{"compound": "Ge2CO2", "space_group": "I-4m2, no. 119", "system": "neutral Va_{Ge} defect, 25-atom host supercell", "method": "vdW-DF-cx", "net magnetic moment of the simulation cell (spin only) [μB]": 2, "largest local magnetic moment (spin contribution) [μB]": 0.690}
{"compound": "ZrSnSe4", "space_group": "P-3m1, no. 164", "system": "Bi_{Sn} defect, 1-in-4 replacement", "method": "vdW-DF", "remark": "doubtful: the moment doesn't fit the electron count, so bands are partly filled on this k-mesh", "net magnetic moment of the simulation cell (spin only) [μB]": 0.555, "largest local magnetic moment (spin contribution) [μB]": 0.072}
{"compound": "ordered CdS0.8Se0.2", "space_group": "Cm, no. 8", "system": "Mn_{Cd} defect (site 3 of 5), 1-in-15 replacement", "method": "WC", "net magnetic moment of the simulation cell (spin only) [μB]": 5, "largest local magnetic moment (spin contribution) [μB]": 4.317}
{"compound": "2H-WSe2", "space_group": "P63/mmc", "system": "neutral H interstitial, under +0.8% of biaxial strain in the (0001) plane, 24-atom cell", "method": "vdW-DF-cx", "remark": "doubtful", "net magnetic moment of the simulation cell (spin only) [μB]": 0.000, "largest local magnetic moment (spin contribution) [μB]": 0.000}
{"compound": "cubic strontium titanate", "system": "La_{Sr} defect, 1-in-8 replacement", "method": "AM05", "remark": "doubtful", "net magnetic moment of the simulation cell (spin only) [μB]": 0.000, "largest local magnetic moment (spin contribution) [μB]": 0.000}
{"compound": "boron phosphide", "space_group": "Imm2, no. 44", "system": "neutral Va_{P} defect, -1.2% biaxial strain in the (110) plane, 32-atom supercell", "method": "PBEsol", "remark": "doubtful: the moment doesn't fit the electron count, so bands are partly filled on this k-mesh", "net magnetic moment of the simulation cell (spin only) [μB]": 0.777, "largest local magnetic moment (spin contribution) [μB]": 0.053}
{"compound": "ZnN2H4Se", "space_group": "P2_1, no. 4", "system": "Cu_{Zn} defect, 1-in-4 replacement", "method": "PBEsol", "remark": "doubtful", "net magnetic moment of the simulation cell (spin only) [μB]": 0.333, "largest local magnetic moment (spin contribution) [μB]": 0.151}
{"compound": "Mn2CrO4", "space_group": "C2/c, no. 15", "system": "Cl_{O} defect (next to 2 Cr and 2 Mn), 1-in-16 replacement", "method": "r2SCAN", "net magnetic moment of the simulation cell (spin only) [μB]": 8.999, "largest local magnetic moment (spin contribution) [μB]": 4.447}
{"compound": "ordered Mg0.5Zn0.5O", "space_group": "P3m1, no. 156", "system": "Mn_{Zn} defect, 1-in-9 doping, with +3% equibiaxial strain parallel to (0001)", "method": "PBEsol", "net magnetic moment of the simulation cell (spin only) [μB]": 5.001, "largest local magnetic moment (spin contribution) [μB]": 4.312}
{"compound": "AgNO2", "space_group": "Imm2", "system": "neutral N vacancy, 32-atom cell", "method": "rev-vdW-DF2", "net magnetic moment of the simulation cell (spin only) [μB]": 1, "largest local magnetic moment (spin contribution) [μB]": 0.396}
{"compound": "MnBi2Te4", "space_group": "R-3m", "system": "neutral Te-on-Mn antisite, 28-atom cell", "method": "LDA", "remark": "doubtful: the moment doesn't fit the electron count, so bands are partly filled on this k-mesh", "net magnetic moment of the simulation cell (spin only) [μB]": 14.63, "largest local magnetic moment (spin contribution) [μB]": 4.494}
{"compound": "HfGe2SiO8", "space_group": "P2", "system": "neutral Ge vacancy (site 1 of 2), 24-atom cell", "method": "LDA", "net magnetic moment of the simulation cell (spin only) [μB]": 4, "largest local magnetic moment (spin contribution) [μB]": 0.484}
{"compound": "Sc5AlN6", "space_group": "C2/m, no. 12", "system": "C_{N} defect (next to 6 Sc), 1-in-12 replacement", "method": "PBE", "remark": "doubtful", "net magnetic moment of the simulation cell (spin only) [μB]": 0.078, "largest local magnetic moment (spin contribution) [μB]": 0.028}
{"compound": "sylvite (potassium chloride)", "system": "Se_{Cl} defect, 1-in-16 replacement", "method": "LDA", "net magnetic moment of the simulation cell (spin only) [μB]": 1, "largest local magnetic moment (spin contribution) [μB]": 0.851}
{"compound": "Mg2TaMoO6", "space_group": "R3, no. 146", "system": "neutral Va_{Mo} defect, 40-atom host supercell", "method": "PBEsol", "remark": "not the ground state", "net magnetic moment of the simulation cell (spin only) [μB]": 6.001, "largest local magnetic moment (spin contribution) [μB]": 1.535}
{"compound": "ScGaAl2N4", "space_group": "Pm, no. 6", "system": "O_{N} defect (next to 3 Al and 1 Sc), +3% biaxial strain in the (010) plane ({11-20} of the parent hexagonal lattice), 1 in 16 substituted", "method": "vdW-DF-cx", "remark": "doubtful", "net magnetic moment of the simulation cell (spin only) [μB]": 0.498, "largest local magnetic moment (spin contribution) [μB]": 0.089}